Simulation summary

baddeleyite-type HfO₂, boron at an interstitial site (Bᵢ), charge -1, atom: B with 1 O at 1.41 Å and 3 Hf at 2.31 to 2.42 Å, part of the defect
functional: r2SCAN
B Bader charge q (ground state): 0.07 e

reaction 3 NiSi(s) + Si3H8(g) → 3 NiSi2(s) + 4 H2(g)
functional: r2SCAN+rVV10//rev-vdW-DF2
remark: not checked against measurements
electronic energy change of the reaction, ΔE: -1.04 eV
reaction free energy ΔG(T = 200 °C, pi = 1 bar for each gas): -2.51 eV
reaction free energy ΔG(T = 300 °C, pi = 1 bar for each gas): -2.78 eV
reaction free energy ΔG(T = 400 °C, pi = 1 bar for each gas): -3.06 eV

free-standing TiO₂(100) thin film (rutile, P42/mnm, 3 cation layers), before adsorption
functional: r2SCAN+rVV10
remark: not checked against measurements; the k-mesh can miss a band edge
VBM depth below the mean vacuum level of the two faces: 8.11 eV
Eea averaged over the two sides: 5.56 eV
computed VBM–CBM gap (counting any surface states): 2.5 eV

methyl-terminated amorphous SiO₂ with residual OH (2.8 Si-CH₃ and 1.4 OH per nm²), a model of SiOCH, reaction OH* + MeSO3H → O3SMe* + H2O (MeSO3H = methanesulfonic acid), 1.45 nm² periodic slab, gas held at 10 Pa
functional: transition-state theory on ωB97M-V//r2SCAN+rVV10
remark: r2SCAN+rVV10 missed its lab check on sticking probabilities; a higher saddle may lie on the way; a lower path may exist; one patch of a glass that a learned potential made; the saddle covers only part of the step; the slab may have a lower form
log10 of the net turnover frequency in s⁻¹ at 150 °C, neglecting competing reactions: -1.3
log10 of the net turnover frequency in s⁻¹ at 250 °C, neglecting competing reactions: -1.3
log10 of the net turnover frequency in s⁻¹ at 350 °C, neglecting competing reactions: -1.3
log10 of the net turnover frequency in s⁻¹ at 450 °C, neglecting competing reactions: -1.3

amorphous InGaZnO4 of low density (4.75 g/cm³), In atom (neighbours O at 2.07, 2.10, 2.13, 2.15 and 2.17 Å; nearest metal Ga at 3.02 Å; 2.26 Å from the defect) at an O vacancy (charge +2; the missing O was bonded to 1 In, 1 Ga and 1 Zn; nearest metals Zn at 2.0 Å, In at 2.3 Å, Ga at 2.9 Å, Zn at 3.2 Å and Ga at 3.3 Å)
functional: r2SCAN ΔSCF
remark: not checked against measurements; a learned potential made the glass; without the cell's charged background, about 0.2 eV higher per unit of positive charge
core-electron binding energy shift ΔCEBE of In 3d from the In mean in the defect-free film: 0.49 eV

O-deficient, Cr-doped monoclinic ZrO₂ (P21/c), 18.8% of cation sites holding Cr and 4.69% of O sites empty for charge neutrality, stress-free, Zr₂₆Cr₆O₆₁ SQS supercell, one configuration
functional: r2SCAN+rVV10
Cr effective coordination number: 5.2
d_mean(Cr), bond length: 1.989 angstrom
Zr effective coordination number: 6.5
d_mean(Zr), bond length: 2.129 angstrom
O effective coordination number: 3.3
d_mean(O), bond length: 2.102 angstrom

amorphous In-Ga-Zn oxide (In:Ga:Zn = 5:1:6), O atom (bonded to 2 In and 2 Zn; 3.17 Å from the defect) at an O vacancy holding one H (charge +1; as H on metal; the missing O was bonded to 2 In and 2 Zn; nearest metals Zn at 2.2 Å, In at 2.2 Å, Zn at 2.6 Å, Zn at 2.6 Å and In at 2.7 Å)
functional: HSE06 on r2SCAN geometries
remark: such values missed their lab check; a learned potential made the glass
¹⁷O quadrupole coupling C_Q (eQV_zz/h): 3.35 MHz

heavily doped SiGe (F-43m) with 3.12% substitution of Ge by In ([In] = 7.3×10²⁰ cm⁻³), non-SOC calculation, ordered alloy host at its undoped r2SCAN lattice constants, periodic neutral impurity array
functional: TASK on r2SCAN geometries
remark: not checked against measurements
M_rms·V_cell for dopant scattering of holes (q = 0.57 Å⁻¹, states 0.34 eV from Ev): 120 eV Å³